Q: What does r²SCAN+rVV10 give for CaLa<sub>5</sub>Se<sub>6</sub> (C2/m, monoclinic)?
A: The states at the Fermi level per eV per atom of its element (Ca 3d) is 0.22, the states at the Fermi level per eV per atom of its element (La 5d) is 0.82, the states at the Fermi level per eV per atom of its element (La 4f) is 0.18 and the states at the Fermi level per eV per atom of its element (Se 4p) is 0.056.

Task: estimate the r²SCAN+rVV10 result for BiIn<sub>3</sub>Te<sub>4</sub> (Immm, orthorhombic).
Answer: reflectance (450 nm) 61 %, reflectance (550 nm) 55 %, reflectance (633 nm) 54 % and reflectance (650 nm) 53 %

Task: estimate the r2SCAN result for Fr3(SO4)2 (C2/m).
Answer: electrons per atom (filled shells, S 3p) 1.2, band centre from the valence band top (filled shells, S 3p) -5.79 eV, electrons per atom (filled shells, O 2p) 4.9 and band centre from the valence band top (filled shells, O 2p) -2.64 eV

Q: What does r2SCAN give for Y<sub>2</sub>Sc<sub>2</sub>Sn<sub>2</sub>C (I4/mmm, tetragonal)?
A: The formation energy is -0.97 eV per atom.

Task: estimate the r2SCAN result for Mn<sub>5</sub>Ga<sub>3</sub> (Cmmm, orthorhombic).
Answer: elastic constant (C44) 76.6 GPa, elastic constant (C55) 88.4 GPa and elastic constant (C66) 82.7 GPa

Task: estimate the HSE06 result for C<sub>6</sub>H<sub>5</sub>N<sub>2</sub>O<sub>6</sub>Rb (P2<sub>1</sub>/c, monoclinic).
Answer: theoretical least direct gap 2.91 eV and theoretical band gap with spin-orbit coupling 2.91 eV

Task: estimate the r2SCAN result for BaSrYSbO6 (F-43m).
Answer: electrons per atom (filled shells, Ba 5p) 5.9, band centre from the valence band top (filled shells, Ba 5p) -10.58 eV, electrons per atom (filled shells, Y 4d) 1.4, band centre from the valence band top (filled shells, Y 4d) -2.50 eV, electrons per atom (filled shells, Sb 5s) 0.7 and band centre from the valence band top (filled shells, Sb 5s) -7.24 eV

Q: What does r2SCAN give for Ba<sub>8</sub>NiPdAu<sub>2</sub> (P2/m, monoclinic)?
A: The formation energy is -0.38 eV per atom.

Q: What does r²SCAN+U give for LiTl<sub>2</sub>Pu<sub>3</sub>O<sub>12</sub> (C2/m, monoclinic)?
A: The electrons per atom (filled shells, Pu 5f) is 4.8, the band centre from the valence band top (filled shells, Pu 5f) is -2.17 eV, the electrons per atom (filled shells, O 2p) is 4.4 and the band centre from the valence band top (filled shells, O 2p) is -2.52 eV.

Q: What does r²SCAN+U shifted to the HSE06 gap give for In2CrF6 (P-1)?
A: The refractive index at 589 nm (at 33° from b) is 1.70, the refractive index at 589 nm (at 57° from a) is 1.74 and the refractive index at 589 nm (at 32° from c) is 1.94.

Task: estimate the r2SCAN result for Na<sub>2</sub>USnS<sub>4</sub> (P2/m, monoclinic).
Answer: distance to the next valence band of its spin 0.22 eV

Task: estimate the r2SCAN result for Sc<sub>3</sub>IrO (Cmcm, orthorhombic).
Answer: bulk modulus 132 GPa

Task: estimate the r²SCAN+rVV10 shifted to the HSE06 gap result for Er(IO<sub>3</sub>)<sub>3</sub>·2H<sub>2</sub>O (P-1, triclinic).
Answer: refractive index at 589 nm (at 35° from b) 1.92, refractive index at 589 nm (at 31° from c) 1.98 and refractive index at 589 nm (at 56° from b) 2.01

Q: What does r2SCAN give for V<sub>13</sub>W<sub>3</sub> (Amm2, orthorhombic)?
A: The resistivity times mean free path along worst axis is 4.83 ×10⁻¹⁶ Ω m².

Q: What does r²SCAN+rVV10 give for Rb<sub>6</sub>Pd<sub>3</sub>Br<sub>4</sub>Cl<sub>8</sub> (Amm2, orthorhombic)?
A: The distance to the next valence band is 0.11 eV.

Task: estimate the r2SCAN result for Rh<sub>7</sub>Ir<sub>5</sub> (Cmmm, orthorhombic).
Answer: interband ε2 (0.5 eV) 138, interband ε2 (0.75 eV) 76, interband ε2 (1 eV) 56, interband ε2 (1.25 eV) 49, interband ε2 (1.5 eV) 47 and interband ε2 (2 eV) 36